the reaction Cu(C2H5)* + H* → Cu* + C2H6* on Al-terminated θ-CuAl2(001) was studied in rev-vdW-DF2 (remark: this method puts whole depositions too far uphill; the surface itself rearranges), where its surface reaction energy ΔE, each adsorbate in its own cell equals -0.40 eV.

Ag_i in 4H-SiC (total spin moment of 0 μB in the +1 charge state and 1 μB in the 0 charge state) was studied in hybrid DFT (HSE06) (remark: one charge is never the lowest (negative U); from an extrapolated curve; such values missed their lab check), where its E_rel (q = 0, from the q = +1 geometry) equals 1.35 eV.

Within hybrid DFT (HSE06), C_i in 2H-AlN (charge 0, spin 1, about Cs symmetry, nucleus: C with 1 N at 1.31 Å and 3 Al at 1.91 to 2.27 Å, part of the defect and with the most spin) (remark: the ground state is unsure) is found to have a principal ¹³C hyperfine coupling constant of smallest magnitude of 16.1 MHz, a middle principal component of the carbon-13 HFC tensor (ordered by magnitude) of -30.9 MHz, a principal ¹³C hyperfine coupling constant of largest magnitude of 44.8 MHz and a core-polarization correction to the ¹³C Fermi-contact hyperfine coupling of -45.8 MHz.

N on O's site in amorphous In-Ga-Zn oxide (In:Ga:Zn = 10:1:1) (at an O site originally bonded to Zn at 1.97 Å, In at 2.13 Å, Ga at 2.15 Å, In at 2.21 Å) was studied in HSE06 (relaxed in HSE06) (remark: a learned potential made the glass; not checked against measurements, and a related check on crystals missed; the RPA puts such levels lower in energy; one site in one model), where its (1-/1+) defect level below the bottom of the conduction band equals 0.28 eV.

Cl-precovered Mo(110) (5.3 Cl per nm²) with adsorbed SiH4 (slab cell with a surface area of 1.12 nm²) was studied in optB88-vdW//rev-vdW-DF2 (remark: the same calculation in rev-vdW-DF2 missed its lab check on clean surfaces; the layer rearranges into a higher form than its reference, and a lower one may exist; it may split as it lands; an adsorbed state may be short-lived), where its adsorption energy penalty vs. the clean surface (positive = weaker binding) equals 0.83 eV.

Within DFT (LDA), wurtzite Al0.75Sc0.25N:Mg (6.25% of cation sites) with compensating N vacancies (2.08% of N sites) (relaxed lattice parameters and positions (zero stress), one Al33Sc12Mg3N47 SQS, no configurational averaging) (remark: the same calculation in r2SCAN+rVV10 missed its lab check) is found to have an εxx^∞ (x ⊥ c) of 5.26 and an ion-clamped dielectric constant parallel to c of 5.61.

Within DFT (r2SCAN), an O atom (neighbours Ga at 1.90 Å (which has 4 O), Ga at 1.94 Å (3 O), Zn at 1.97 Å (4 O), Zn at 2.12 Å (4 O); 2.9 Å from the defect) at interstitial H (charge -1; as H on metal; nearest metals Ga at 1.6 Å, Ga at 1.9 Å, Ga at 2.6 Å, Zn at 2.7 Å and Zn at 3.2 Å) in amorphous Ga-Zn oxide (Ga:Zn = 2:1) (remark: such values missed their lab check; a learned potential made the glass; usually not the lowest form at this charge; the sign means little, as η is near 1) is found to have a ¹⁷O quadrupole coupling C_Q (eQV_zz/h) of 3.01 MHz and a quadrupolar asymmetry of 0.95.

Within a collision-limit estimate on r²SCAN-D4//PBE0-D3(BJ), the gas-phase reaction Cr(OAc)3 → Cr(OAc)2 + OAc (remark: not checked against measurements) is found to have a log10 of the upper-bound first-order rate constant (s⁻¹) in the high-pressure limit at 200 °C of -19.5, a log10 of the upper-bound first-order rate constant (s⁻¹) in the high-pressure limit at 300 °C of -12.6 and a log10 of the upper-bound first-order rate constant (s⁻¹) in the high-pressure limit at 400 °C of -7.8.